Within r2SCAN+rVV10, a short-circuited RhAl/KNbO$_3$/RhAl (001) heterostructure with Rh-terminated RhAl and with KNbO$_3$ in the tetragonal P4mm phase (16 cation layers, NbO$_2$ below, KO above, CsCl-type RhAl lattice-matched to the film, abrupt interfaces, monodomain, polarization oriented toward the top interface, numbering from the bottom interface (P points away from it)) (remark: not checked against measurements; the electrode is strained by up to 5.6%) is found to have an average cation Bader charge in cation layer 13 of 2.85 e, an average cation Bader charge in cation layer 14 of 0.83 e, an average cation Bader charge in cation layer 15 of 2.80 e and an average cation Bader charge in cation layer 16 of 0.78 e.
Within r2SCAN+rVV10, a tetragonal P4mm PbTiO$_3$(001) ferroelectric capacitor with Ir(001) electrodes under short-circuit boundary conditions (16 cation layers, TiO$_2$ below, PbO above, fcc Ir lattice-matched to the film, abrupt interfaces, monodomain, polarization oriented toward the top interface, numbering from the bottom interface (P points away from it)) (remark: not checked against measurements) is found to have an average cation Bader charge in cation layer 13 of 2.28 e, an average cation Bader charge in cation layer 14 of 1.42 e, an average cation Bader charge in cation layer 15 of 2.28 e and an average cation Bader charge in cation layer 16 of 1.09 e.
Within r2SCAN+rVV10, (001)-oriented tetragonal P4mm BaTiO$_3$ sandwiched between SrO-terminated SrRuO$_3$(001) (bottom) and Ag(001) (top), with the electrodes shorted (17-cation-plane film with TiO$_2$ terminations, cubic-perovskite SrRuO$_3$ and fcc Ag matched to the film in-plane lattice, sharp interfaces, single domain, P pointing toward the bottom interface, planes counted from the top) (remark: not checked against measurements) is found to have an average cation Bader charge in cation layer 13 of 2.28 e, an average cation Bader charge in cation layer 14 of 1.56 e, an average cation Bader charge in cation layer 15 of 2.29 e, an average cation Bader charge in cation layer 16 of 1.56 e and an average cation Bader charge in cation layer 17 of 2.28 e.